Calculated properties

AlB3N4 (Cm) by GFN1-xTB (tight binding) (remark: doubtful: it relaxed to a cell whose proportions differ from the given one's by over 8%) -> calculated E$_g$ (direct) 0.438 eV